{"compound": "orthorhombic AgC6F5", "space_group": "Cmcm", "system": "shear strain of +2.25% between the [001] and [100] directions", "method": "G0W0+BSE", "remark": "doubtful: the k-points may have missed a band edge, or a crossing of bands", "binding energy of the lowest direct exciton [eV]": 1.361}